{"formula": "reaction Al(C2H5)2(Cp)* → Al(C2H5)2* + (Cp)* on Al-terminated D023-ZrAl3(110)", "xc": "optB88-vdW//rev-vdW-DF2", "remark": "the same calculation in rev-vdW-DF2 missed its lab check; a reactant or product has no intact minimum", "reaction barrier measured from the adsorbed reactant [eV]": 0.40, "TS energy vs. gas-phase reactant [eV]": -1.01}
{"formula": "Ru2Al3", "sg": "I4/mmm, no. 139", "case": "freestanding 0.44 nm (110) film, number of atomic layers N = 2", "xc": "r2SCAN", "remark": "magnetic here, unlike the bulk, perhaps spuriously; functionals differ widely on its moments", "density of states at the Fermi level [states/(eV atom)]": 0.741}